Computed values

| Formula | Case | Theory | Remark | E_TS − E(gas-phase reactant) [eV] |
|---|---|---|---|---|
| reaction Mo(C6H6)2* → Mo(cyclo[CCHCHCHCHCH])(C6H6)* + H* on Mo(110) precovered with 9.1 NH per nm² | A = 1.75 nm² | r2SCAN+rVV10//rev-vdW-DF2 | the same calculation in rev-vdW-DF2 missed its lab check on clean surfaces' barriers; the barrier may be too high, as the path starts above the reactants' lowest state; the layer rearranges into a higher form than its reference, and a lower one may exist; any barrier to entering the layer is left out | -0.68 |